Computed values

Sr2Ni4InSn3 in P-4m2 was studied in r²SCAN, where its Re εr at 633 nm wavelength equals -7.0 and its ε2 at 633 nm equals 11.
VPt12Zn3 in P4/mmm was studied in r²SCAN, where its theoretical band gap including spin-orbit coupling equals 0.00 eV.
Within r²SCAN, Y2ScAl in P4/mmm is found to have a ρλ product along the least favorable axis of 44.0 ×10⁻¹⁶ Ω m².
FeIrSi in Pnma was studied in r²SCAN, where its magnetic moment per atom equals 0.92 μB per atom.
Within r²SCAN, PbCeCuSe4 in P21/m is found to have an E_f of -1.04 eV/atom.
BiGaTe in Cm was studied in r2SCAN+rVV10, where its electron effective mass m* (in-plane) equals 0.36 m0, its electron DOS mass mde equals 0.99 m0, its conduction band effective density of states Nc at room temperature equals 2.5e+19 cm^-3, its E_CB2 − E_CB1 equals 0.80 eV, its hole effective mass equals 0.31 m0 and its intralayer hole effective mass equals 0.32 m0.
Within r²SCAN, Ba3CdRe2O9 in P-3m1 is found to have an O 2p PDOS per atom integrated over occupied states of 5.0 and an occupied O 2p band centre relative to the VBM of -4.54 eV.
Bi4CdS7 in Cm was studied in r2SCAN+rVV10, where its CBM effective mass equals 0.29 m0.